Calculated properties

Q: What does PBEsol give for a neutral missing niobium atom in Nb2PtSi2 in No. 127 (30-atom supercell)?
A: The DOS within ~0.4 eV of EF is 0.497 states/eV per atom.

Q: What does MS1 give for a (101)-oriented surface of AsCuFSr in No. 129 (slab thickness = 11.0 Å) (remark: doubtful: it includes the strain energy of another functional's geometry)?
A: The surface energy σ is 0.67 J/m2.

In the lab, undoped NSc (Fm-3m) shows a band gap of 0.9 eV.
Task: estimate the HSE06 result for lutetium on the scandium site in rock-salt NSc in No. 225 (1-in-16 replacement).
Answer: computed widest DOS gap near the Fermi level EF 0.891 eV and computed energy separation between the highest filled and lowest empty states 0.891 eV

When As2SnZn (I-42d) is measured, the band gap is 0.7 eV.
Task: estimate the r2SCAN+rVV10 result for chalcopyrite As2SnZn.
Answer: computed widest DOS gap near the Fermi level EF 0.377 eV and computed energy separation between the highest filled and lowest empty states 0.377 eV

Task: estimate the PBEsol result for a (10-10)-oriented slab of Pd6SiSn2 (~12 Å thick, indexed on the ordered crystal's axes).
Answer: workfunction 4.68 eV

Q: What does r2SCAN+D3(BJ)-ATM give for bromine on the fluorine site in CuFSSr in No. 129 (1-in-8 replacement)?
A: The substitution energy E_sub is 4.91 eV.

Q: What does HISS+SOC give for a (100)-oriented surface of ClCsF2 in No. 12 (slab thickness = 12.5 Å)?
A: The computed E_gap is 6.65 eV.

Task: estimate the LDA result for a (010) film of W5Ag (about 14 Å thick ({100} on the underlying cubic axes)).
Answer: workfunction 4.10 eV

Q: What does PET-OMat-S (machine-learned potential) give for germanium on the gallium site in GaRu3Ti2 in No. 164 (1-in-6 replacement)?
A: The substitution energy E_sub is -0.41 eV.

Q: What does LDA give for La2Pd6Zn in No. 164 (remark: doubtful: it includes the strain energy of another functional's geometry)?
A: The heat of formation is -0.72 eV per atom.

Q: What does HSEsol give for a (100)-oriented surface of IrPt3 in No. 129 (slab thickness = 8.2 Å)?
A: The DOS within ~0.2 eV of EF is 1.121 states/eV per atom.

Task: estimate the r2SCAN result for vanadium on the zirconium site in a sheet of ordered Hf0.6Zr0.4Se2 (1-in-4 replacement) (remark: doubtful: the moment doesn't fit the electron count, so bands are partly filled on this k-mesh).
Answer: total spin moment ms of the cell 1.694 μ_B and highest spin moment of any atom 1.845 μ_B

Task: estimate the HSE06 result for Ca3Mg6SbP2As3 in P31m.
Answer: heat of formation -1.03 eV per atom

Q: What does r2SCAN give for sulfur on the bromine site (site 1 of 3) in Br3CuRb2 in No. 62 (1-in-24 replacement)?
A: The substitution energy E_sub is 1.98 eV.

Q: What does vdW-DF3-opt2 give for silver on the gold site (next to 6 Al and 3 Sc) in AlAuSc in No. 190 (1-in-12 replacement) (remark: doubtful: it includes the strain energy of another functional's geometry)?
A: The substitution energy E_sub is 1.18 eV.

Q: What does BLYP give for potassium on the lithium site (site 1 of 2) in IrLi3O4 in No. 2 (1-in-18 replacement) (remark: doubtful: the moment doesn't fit the electron count, so bands are partly filled on this k-mesh)?
A: The computed energy separation between the highest filled and lowest empty states is 0.000 eV.